{"formula": "KYO2", "sg": "#194", "xc": "r²SCAN", "formation energy [eV/atom]": -3.0}
{"formula": "K3Si3B2O10Cl", "sg": "#82", "xc": "r²SCAN", "formation energy [eV/atom]": -2.7}
{"formula": "LiBrF2", "sg": "#12", "xc": "r2SCAN+rVV10", "formation energy [eV/atom]": -1.8}
{"formula": "TaBr2F2", "sg": "Immm", "xc": "rev-vdW-DF2", "formation energy [eV/atom]": -2.1}
{"formula": "K3Cu3Ta2S8", "sg": "#15", "xc": "r2SCAN+rVV10", "formation energy [eV/atom]": -1.1}
{"formula": "Li6SrRh2", "sg": "#191", "xc": "r²SCAN", "formation energy [eV/atom]": 0.0}
{"formula": "LiHgSbS3", "sg": "Cc", "xc": "r2SCAN+rVV10", "formation energy [eV/atom]": -0.6}
{"formula": "NO2Br", "sg": "Pmmn", "xc": "r2SCAN+D4", "formation energy [eV/atom]": -0.1}
{"formula": "Li5CuAs2", "sg": "#59", "xc": "r2SCAN+rVV10", "formation energy [eV/atom]": -0.7}
{"formula": "senarmontite (diantimony trioxide)", "xc": "r²SCAN", "formation energy [eV/atom]": -1.4, "measured": "formation enthalpy = -344.3 kcal/mol for Sb4O6, or -1.493 eV/atom (senarmontite, 298 K)"}
{"formula": "K4Ba5W7O28", "sg": "#81", "xc": "r²SCAN", "formation energy [eV/atom]": -2.7}
{"formula": "Mg2CdIn", "sg": "#123", "xc": "r²SCAN", "formation energy [eV/atom]": -0.1}
{"formula": "RhAsTe", "sg": "#198", "xc": "r²SCAN", "formation energy [eV/atom]": -0.6}
{"formula": "Hg3Ga2Te5Br2", "sg": "#5", "xc": "r2SCAN+rVV10", "formation energy [eV/atom]": -0.4}
{"formula": "Cs2ZrS2Cl2", "sg": "#139", "xc": "r²SCAN", "formation energy [eV/atom]": -2.0}
{"formula": "CdSc2S4 thiospinel", "xc": "HSE", "formation energy [eV/atom]": -1.8}
{"formula": "NiF (nickel monofluoride)", "sg": "#65", "xc": "r2SCAN+U", "formation energy [eV/atom]": -1.0}
{"formula": "Be2B3P7O24", "sg": "C222", "xc": "r2SCAN+rVV10", "formation energy [eV/atom]": -2.5}
{"formula": "MgAl2Se2S2", "sg": "#166", "xc": "r2SCAN+rVV10", "formation energy [eV/atom]": -1.3}
{"formula": "Li2Fe3NiSi2", "sg": "#115", "case": "ISPIN = 1", "xc": "r²SCAN", "formation energy [eV/atom]": 0.0}
{"formula": "AcIn", "sg": "#221", "xc": "r²SCAN", "formation energy [eV/atom]": -0.6}
{"formula": "LiPCl6", "sg": "#148", "xc": "r²SCAN", "formation energy [eV/atom]": -0.9}
{"formula": "Hf2SnTe2", "sg": "#166", "xc": "r2SCAN+rVV10", "formation energy [eV/atom]": -0.7}
{"formula": "HoIrGe2", "sg": "#71", "xc": "r²SCAN", "formation energy [eV/atom]": -0.9}